{"compound": "monoclinic Zn3(AsO4)2·8H2O", "space_group": "C2/m", "method": "r2SCAN+rVV10", "isochoric specific heat capacity (298 K) [kJ/(kg K)]": 0.791}
{"compound": "tetragonal Ag2CuPS4", "space_group": "I-4", "method": "DFT-r2SCAN", "isochoric specific heat capacity (298 K) [kJ/(kg K)]": 0.407}
{"compound": "orthorhombic Rb2C2O4", "space_group": "Pbam", "method": "DFT-r2SCAN", "isochoric specific heat capacity (298 K) [kJ/(kg K)]": 0.529}
{"compound": "rhombohedral KLaO2", "space_group": "R-3m", "method": "DFT-r2SCAN", "isochoric specific heat capacity (298 K) [kJ/(kg K)]": 0.427}
{"compound": "CsB3H8", "space_group": "Cmcm", "method": "DFT-r2SCAN", "isochoric specific heat capacity (298 K) [kJ/(kg K)]": 0.693}
{"compound": "monoclinic TlSrF5", "space_group": "C2/c", "method": "DFT-r2SCAN", "isochoric specific heat capacity (298 K) [kJ/(kg K)]": 0.402}
{"compound": "monoclinic ScGa2AlO6", "space_group": "C2/c", "method": "DFT-r2SCAN", "isochoric specific heat capacity (298 K) [kJ/(kg K)]": 0.580}
{"compound": "orthorhombic V2O3F", "space_group": "Amm2", "method": "r2SCAN+U", "isochoric specific heat capacity (298 K) [kJ/(kg K)]": 0.667}
{"compound": "cubic In3(PO4)2", "space_group": "I-43d", "method": "DFT-r2SCAN", "isochoric specific heat capacity (298 K) [kJ/(kg K)]": 0.423}
{"compound": "rhombohedral La3ScO6", "space_group": "R-3", "method": "DFT-r2SCAN", "isochoric specific heat capacity (298 K) [kJ/(kg K)]": 0.378}
{"compound": "orthorhombic CaY2S4", "space_group": "Pnma", "method": "DFT-r2SCAN", "isochoric specific heat capacity (298 K) [kJ/(kg K)]": 0.465}
{"compound": "triclinic Li4MoO5", "space_group": "P-1", "method": "DFT-r2SCAN", "isochoric specific heat capacity (298 K) [kJ/(kg K)]": 0.906}